Sr₂ZnSbO₆ [I4/m], 121Sb Mössbauer parameters; r2SCAN meta-GGA; isomer shift against InSb (Sb): 8.16 mm/s; quadrupole coupling (Sb): -0.18 mm/s; field gradient Vzz (Sb): 0.41 ×10²¹ V/m²; field gradient's asymmetry (Sb): 0.00
intermetallic Ni₃Sn₂ [R3̄m]; r2SCAN meta-GGA; volume: 15.4 Å³/atom
BaAcPd₂P₂ (barium actinium palladium phosphide) [P3̄m1]; r2SCAN meta-GGA; unscreened plasma energy of free electrons: 3.49 eV; least unscreened plasma energy over polarisations: 0.60 eV; lowest plasmon: 12.39 eV; sunlight absorbed by an opaque piece: 57 %; daylight through a 10 nm film: 40 %; width of hyperbolic range: 0.27 eV
Ca₃Pt₂Ge₄ (calcium platinum germanide) [C2/m]; r2SCAN meta-GGA; elastic constant (C11): 101 GPa; elastic constant (C12): 50.5 GPa; elastic constant (C13): 38.5 GPa; elastic constant (C22): 145 GPa; elastic constant (C23): 58.6 GPa; elastic constant (C33): 118 GPa
C₅H₇N₃O₂ [P1̄]; r2SCAN+rVV10; elastic constant (C44): 10.2 GPa; elastic constant (C55): 15.4 GPa; elastic constant (C66): 4.2 GPa; elastic constant (C14): 3.3 GPa; elastic constant (C15): 2.5 GPa; elastic constant (C16): 1.0 GPa
NaEuAs₂O₇ [C2]; r2SCAN meta-GGA; volume: 14.9 Å³/atom
D024 TiPd₃; r2SCAN meta-GGA; unscreened plasma energy of free electrons: 2.37 eV; least unscreened plasma energy over polarisations: 2.29 eV; lowest plasmon: 9.32 eV; sunlight absorbed by an opaque piece: 37 %; daylight through a 10 nm film: 9 %; width of hyperbolic range: 0.00 eV
intermetallic YIn₂Al [P4/mmm]; r2SCAN meta-GGA; bulk modulus: 65 GPa
MgSnTeO₆ [P3̄1c]; r2SCAN meta-GGA; formation energy: -1.76 eV/atom
intermetallic Sc₂Ir₃Ga [P6₃/mmc]; r2SCAN meta-GGA; field gradient Vzz (Sc): 0.14 ×10²¹ V/m²; field gradient's asymmetry (Sc): 0.00; quadrupole coupling size (Sc): 0.729 MHz; highest NQR line (Sc): 0.156 MHz; field gradient Vzz (Ga): -8.00 ×10²¹ V/m²; field gradient's asymmetry (Ga): 0.00
CeRuSi (cerium ruthenium silicide) [P4/nmm]; r2SCAN meta-GGA; calculated band gap: 0.00 eV; vs experimental value: band gap = 0 eV (a metal, no gap)
AgF [Pmmn]; r2SCAN meta-GGA; reflectance (450 nm): 14 %; reflectance (550 nm): 15 %; reflectance (633 nm): 16 %; reflectance (650 nm): 16 %
intermetallic Sr₂Au₆ZnSn [C2/m]; r2SCAN meta-GGA; electrons per atom (filled shells, Au 5d): 9.8; band centre from the Fermi level (filled shells, Au 5d): -4.63 eV; electrons per atom (filled shells, Zn 3d): 10; band centre from the Fermi level (filled shells, Zn 3d): -7.58 eV; electrons per atom (filled shells, Sn 5s): 1.7; band centre from the Fermi level (filled shells, Sn 5s): -7.54 eV
intermetallic ZrPd₃Zn₂ [P4/mmm]; r2SCAN meta-GGA; log moment slope with log volume: 1.28; hydrostatic bulk modulus: 152 GPa
intermetallic Pd₅Cu₂Au [Immm]; r2SCAN meta-GGA; states at Fermi level with spin-orbit coupling: 0.88 per eV per atom
intermetallic Hf₄IrGa₃ [Pmm2]; r2SCAN meta-GGA; plasma frequency: 3.50 eV; rms Fermi velocity: 4.31 ×10⁵ m/s; resistivity times mean free path: 18.1 ×10⁻¹⁶ Ω m²; lowest plasma frequency: 2.21 eV; highest plasma frequency: 4.05 eV; resistivity times mean free path along best axis: 14.0 ×10⁻¹⁶ Ω m²
intermetallic Hf₂CrPd [P4/mmm]; r2SCAN meta-GGA; field gradient Vzz (Hf): 0.47 ×10²¹ V/m²; field gradient's asymmetry (Hf): 0.00; quadrupole coupling size (Hf): 38.2 MHz; highest NQR line (Hf): 8.19 MHz; field gradient Vzz (Cr): 3.05 ×10²¹ V/m²; field gradient's asymmetry (Cr): 0.00
Sc₃Fe₂Ge₇ (scandium iron germanide) [Cmmm]; r2SCAN meta-GGA; mean Bader charge (Sc): 1.57 e; mean Bader charge (Fe): -0.38 e; mean Bader charge (Ge): -0.56 e
Th₂CoNiSi₄ (thorium cobalt nickel silicide) [Amm2]; r2SCAN meta-GGA; mean Bader basin volume (Th): 21.1 Å³; mean Bader basin volume (Co): 14.1 Å³; mean Bader basin volume (Ni): 14.2 Å³; mean Bader basin volume (Si): 16.8 Å³
Cs₄U₂V₂O₁₃ (cesium uranium vanadium oxide) [Pmmn]; r2SCAN shifted to the HSE06 gap + spin-orbit coupling; onset of direct absorption at 1 per μm: 3.79 eV; calculated onset above band gap: 0.36 eV; onset of direct absorption at 10 per μm: 4.73 eV; direct absorption at 589 nm: 0.00 per μm; efficiency of an ideal solar cell 0.5 μm thick by direct absorption: 0.4 %
intermetallic ThPtIn [P6̄2m]; r2SCAN meta-GGA; resistivity times mean free path along worst axis: 42.7 ×10⁻¹⁶ Ω m²
Cd₂SnSiAs₄ [I4̄2m], 119Sn Mössbauer parameters; r2SCAN+rVV10; isomer shift against CaSnO3 or SnO2 (Sn): 1.88 mm/s; quadrupole splitting (Sn): -0.35 mm/s; field gradient Vzz (Sn): 4.23 ×10²¹ V/m²; field gradient's asymmetry (Sn): 0.00
Li2P3 [C2/m]; r2SCAN + spin-orbit coupling; valence spin splitting: 0.00 meV; valence spin splitting coefficient α: 0.00 eV Å; conduction spin splitting: 0.00 meV; conduction spin splitting coefficient α: 0.00 eV Å
CsNaU2O7 [P4/mmm]; r2SCAN meta-GGA; electrons per atom (filled shells, Cs 5p): 5.9; band centre from the valence band top (filled shells, Cs 5p): -6.99 eV; electrons per atom (filled shells, U 6d): 1.7; band centre from the valence band top (filled shells, U 6d): -3.46 eV; electrons per atom (filled shells, U 5f): 2.5; band centre from the valence band top (filled shells, U 5f): -2.15 eV